First-principles data

When AgBO2 in Cc, monoclinic is calculated with r2SCAN, the B/G ratio is 2.22, the vl is 3.00 km/s, the shear sound velocity is 1.59 km/s, the Debye velocity is 1.78 km/s, the Debye temperature θD is 218 K and the minimum phonon thermal conductivity is 0.58 W/(m K).
We ran r2SCAN on Sc8PtAg2 in C2/m, monoclinic (remark: metallic, and in good metals electrons carry most of the heat) and found that its B/G ratio is 2.11, its vl is 4.85 km/s, its shear sound velocity is 2.61 km/s, its Debye velocity is 2.92 km/s, its Debye temperature θD is 311 K and its minimum phonon thermal conductivity is 0.72 W/(m K).
When BaO2 in Pnma, orthorhombic is calculated with r2SCAN, the magnetic moment is 0.00 Bohr magnetons per atom.
We ran r2SCAN on Nd4Ni7In8 in Cmmm, orthorhombic and found that its In 5p electron count per atom (filled states) is 2.2 and its centroid of the occupied In 5p PDOS (EF = 0) is -2.82 eV.
When BaB2C2 in I4/mcm is calculated with r2SCAN, the CBM effective mass is 0.72 m₀.
We ran r2SCAN on Sc4Pt3 in R-3m, rhombohedral and found that its Sc-3d N(EF) per eV per Sc atom is 0.46 and its Pt-5d N(EF) per eV per Pt atom is 0.19.
When K2ScHCl6 in C2/m is calculated with r²SCAN+rVV10, the average K Bader charge is 0.88 e, the average Sc Bader charge is 2.00 e, the average H Bader charge is 0.41 e and the average Cl Bader charge is -0.70 e.
We ran r2SCAN on Y2Ru4IrB4 in Fmmm and found that its minimum Ru–B interatomic distance is 2.10 Å, its minimum Ir–B interatomic distance is 2.18 Å and its minimum Y–Ru interatomic distance is 3.02 Å.
We ran r²SCAN+rVV10 shifted to the HSE06 gap on C12H9O3PSe in R3c, rhombohedral and found that its ordinary refractive index at 589 nm is 1.90 and its refractive index along the c axis at 589 nm is 1.88.
When AgIn in C2/m is calculated with r2SCAN, the ⟨V_Bader⟩(Ag) is 20.1 Å^3 and the ⟨V_Bader⟩(In) is 21.6 Å^3.
When Cs2RbTlI4 in P2/m is calculated with r²SCAN+rVV10, the Vzz at the Rb nucleus is 1.13 ×10²¹ V/m², the η of the EFG at Rb is 0.38, the magnitude of CQ(Rb) is 3.65 MHz, the highest pure quadrupole resonance frequency of rubidium is 1.87 MHz, the Vzz at the Tl nucleus is 1.68 ×10²¹ V/m² and the η of the EFG at Tl is 0.01.
We ran HSE06 on Na3Sr(O2)4 in Fmmm, orthorhombic and found that its computed Eg (one spin channel) is 5.44 eV.
When C18H18Br2O10 in P-1 is calculated with r²SCAN+rVV10, the computed band gap is 2.98 eV.
We ran r2SCAN on CaNi2AsN in Cmcm, orthorhombic and found that its mean atomic volume is 13.7 Å3/atom.
We ran r²SCAN+rVV10 on AgGe3Te4 in Pm, monoclinic and found that its Vzz at the Ag nucleus is 0.47 ×10²¹ V/m² and its η of the EFG at Ag is 0.61.
When Na8Bi2Te in Immm, orthorhombic is calculated with r²SCAN with spin–orbit coupling, the spin splitting of the valence band is 0.00 meV, the k-linear spin-splitting coefficient of the valence band is 0.00 eV Å, the conduction band spin-splitting energy is 0.00 meV and the conduction-band spin-splitting coefficient α is 0.00 eV Å.
We ran r2SCAN on MnRhPdGe in I-4m2, tetragonal and found that its free-carrier plasma frequency is 3.74 eV, its vF,rms is 4.53 ×10⁵ m/s, its product of electrical resistivity ρ and carrier mean free path λ is 16.7 ×10⁻¹⁶ Ω m², its minimum unscreened plasma frequency is 2.17 eV, its maximum Drude plasma frequency is 4.32 eV and its resistivity–mean free path product along the best axis is 12.7 ×10⁻¹⁶ Ω m².
When ZnGa14Sn in P4/mmm is calculated with r2SCAN, the average Zn Bader charge is 0.09 e, the average Ga Bader charge is -0.01 e and the average Sn Bader charge is 0.06 e.
We ran r2SCAN on CaCo2Ga2B in P4/mmm and found that its real part of the dielectric function at 633 nm is 1.5 and its imaginary relative permittivity (2nk) at 633 nm is 11.
We ran r²SCAN+U on Cs2LiNpI6 in R-3m, rhombohedral and found that its minimum Li–I interatomic distance is 2.97 Å, its minimum Np–I interatomic distance is 3.10 Å and its minimum Cs–I interatomic distance is 4.27 Å.
When BeAlF5 in C2/c, monoclinic is calculated with r²SCAN shifted to the HSE06 gap, the static index of refraction (electronic only) is 1.35, the ion-clamped dielectric constant is 1.83, the refractive index at a wavelength of 589 nm is 1.36, the optical birefringence (λ → ∞) is 0.003, the birefringence value (Δn) at λ = 589 nm is 0.003 and the νd is 160.
When BaZnSe2 in Pnma, orthorhombic is calculated with r2SCAN, the r2SCAN band gap without spin-orbit coupling is 2.28 eV.
We ran r2SCAN on Y3Pt5 in Cmmm, orthorhombic and found that its electronic density of states at the Fermi level N(EF) is 0.31 per eV per atom.
We ran r²SCAN shifted to the HSE06 gap on SrAuO2 in C2/m and found that its static index of refraction (electronic only) is 2.36, its ion-clamped dielectric constant is 5.56, its refractive index at a wavelength of 589 nm is 2.54, its optical birefringence (λ → ∞) is 0.406, its birefringence value (Δn) at λ = 589 nm is 0.577 and its νd is 8.1.